{"formula": "zincblende aluminum phosphide", "sg": "F-43m, #216", "xc": "DFT (PBEsol)", "calculated bandgap [eV]": 1.49, "lab value": "band gap = 2.45 eV (300 K)"}
{"formula": "Co₂MnP₂W", "sg": "Pmn2₁, #31", "xc": "r2SCAN meta-GGA", "magnetization M [Bohr magnetons per atom]": 0.75}